Calculated properties

SnCdS2 [P4/mmm, tetragonal] / PET-OMAD-S (machine-learned potential) / average volume per atom: 21.5 A^3/atom
HfSi4C3Ge2 [I-4m2, tetragonal] / GFN1-xTB (tight binding) (remark: doubtful: it relaxed to a cell whose proportions differ from the given one's by over 8%) / average volume per atom: 15.8 A^3/atom